Calculated properties

Task: estimate the MACE-MPA-0 (machine-learned potential) result for Pt2Co3Cu3 (R-3m) (1/1 superlattice).
Answer: compression modulus 182 GPa

Q: What does rMS-RPBEl give for CaYSeS (P4mm) (2 + 2 superlattice) (remark: doubtful: it includes the strain energy of another functional's geometry)?
A: The formation enthalpy is -1.92 eV atom⁻¹.

Task: estimate the HSE result for Ca2CuZn4Ge3 (P-4m2).
Answer: formation enthalpy -0.33 eV atom⁻¹

Task: estimate the PET-OMat-S (machine-learned potential) result for GdYRu2Pd2 (Pmma) (2/2 superlattice).
Answer: G_VRH 51.85 GPa, VRH Young's modulus 137.9 GPa, Poisson's ratio (Hill) 0.330, vL (polycrystal) 4.549 km/s, S-wave velocity of the polycrystalline material 2.290 km/s and elastic Debye temperature θD 289.0 K

Task: estimate the GGA-PBEsol result for ordered Ba0.5Sr0.5MgPH (P3m1) (2/2 superlattice) (remark: doubtful).
Answer: average electron effective mass 0.32 m_0

Q: What does DFT-LDA give for SrPbH2O2ClBr (P3m1) (1/1 superlattice)?
A: The average electron effective mass is 0.44 m_0.

Task: estimate the r²SCAN result for Ca2Mg2TaNbN6 (P1) (2 + 2 superlattice).
Answer: average electron effective mass 0.62 m_0

Q: What does v2-sregTM give for HfCoPdIn (P4/nmm)?
A: The electronic density of states near the Fermi level (within about 0.4 eV) is 0.503 states/eV per atom, the spin polarisation in the vicinity of the Fermi level is 7.14 % and the maximum atom-resolved spin moment is 1.082 Bohr magnetons.

Q: What does r²SCAN give for ordered Cs0.5Rb1.5PtSb2 (Amm2)?
A: The computed band gap is 0.91 eV.

Task: estimate the GAM result for Ti4CoCuAl4 (P4mm) (2/2 superlattice).
Answer: electronic density of states near the Fermi level (within about 0.4 eV) 0.818 states/eV per atom

Task: estimate the SevenNet-0 (machine-learned potential) result for BaNiSn (C2/m).
Answer: V/N 28.3 A^3/atom

Q: What does MS-PBEl give for Ta5Ru (Cmmm)?
A: The computed band gap is 0.00 eV.

Task: estimate the GGA-PBEsol result for ordered Si0.5Ge0.5S2 (I-4) (1/1 superlattice).
Answer: compression modulus 24 GPa

Q: What does GGA-PBEsol give for Mg4CoCu3 (P4/mmm)?
A: The cell length a is 4.371 Å, the c lattice constant is 6.139 Å, the ρ is 4.910 g/cm3, the nearest-neighbor distance averaged over all atoms is 2.662 Å and the Mg–neighbour distance averaged over the 14 closest atoms is 2.848 Å.

Q: What does HSE12s give for AgIn2 (P6_3/mmc)?
A: The computed band gap is 0.00 eV.
Experiment gives AgIn2 (C16, I4/mcm) a band gap of 0 eV (a metal, no gap).

Task: estimate the GGA-PBEsol result for LaPd2SbP (P4/nmm).
Answer: computed band gap 0.00 eV